Simulation summary

TM run on Mg2Si (Fm-3m), -2% biaxial strain in the (111) plane finished: E(ε) − E(0) = 7.714 meV atom⁻¹, mean in-plane stress σ∥ (positive = tensile) = -3.027 GPa
HSE run on In4AsSb3 (Pmm2, orthorhombic), (001) plane strained biaxially by +1% finished: E(ε) − E(0) = 1.750 meV atom⁻¹, mean in-plane stress σ∥ (positive = tensile) = 0.827 GPa
GFN1-xTB (tight binding) run on GeSi8C (R3m, rhombohedral), +1.5% (10-10) biaxial strain, out-of-plane dimension fixed finished: E(ε) − E(0) = 6.480 meV atom⁻¹, mean in-plane stress σ∥ (positive = tensile) = 3.427 GPa
r²SCAN run on intermetallic YAl2 (P6/mmm, hexagonal), +2% (0001) biaxial strain, out-of-plane dimension fixed (remark: doubtful) finished: E(ε) − E(0) = 10.86 meV atom⁻¹
r²SCAN+rVV10 run on ScAl2CNO (R-3m, rhombohedral), -3% uniaxial strain parallel to [11-20] finished: E(ε) − E(0) = 11.20 meV atom⁻¹, longitudinal stress in uniaxial tension (+) or compression (−) = -10.46 GPa
rVV10 run on Hf2Sn3S10 (hafnium tin sulfide) (P-3m1, trigonal), shear strain of +1.8% between the [11-20] and [0001] directions finished: E(ε) − E(0) = 0.220 meV atom⁻¹, shear stress = 0.170 GPa
SevenNet-l3i5 (machine-learned potential) run on intermetallic MgCu2Ga (P4/mmm, tetragonal), shear strain of +1.2% between the [100] and [001] directions (remark: doubtful: it relaxed to a cell whose proportions differ from the given one's by over 8%) finished: E(ε) − E(0) = 0.225 meV atom⁻¹, shear stress = 0.418 GPa
bond-order (force field) run on Cd6Te5Se (Cm), +1.5% biaxial strain in the (010) plane finished: E(ε) − E(0) = 3.006 meV atom⁻¹, mean in-plane stress σ∥ (positive = tensile) = 0.968 GPa
GGA-PBEsol run on SnPbGe2Si8 (P1, triclinic), +2.4% (010) biaxial strain, out-of-plane dimension fixed finished: E(ε) − E(0) = 14.25 meV atom⁻¹, mean in-plane stress σ∥ (positive = tensile) = 3.965 GPa
r²SCAN run on LiAuH2 (R-3m), -3% uniaxial strain along [0001] finished: E(ε) − E(0) = 3.045 meV atom⁻¹, longitudinal stress in uniaxial tension (+) or compression (−) = -2.966 GPa
DFT-LDA run on SiGe (P-6m2), +2.4% shear strain between [0001] and [11-20] finished: E(ε) − E(0) = 1.821 meV atom⁻¹, shear stress = 1.171 GPa
r²SCAN+D3(BJ) run on 1T-HfS2, +1% uniaxial strain parallel to [1-100] finished: E(ε) − E(0) = 0.931 meV atom⁻¹, longitudinal stress in uniaxial tension (+) or compression (−) = 1.446 GPa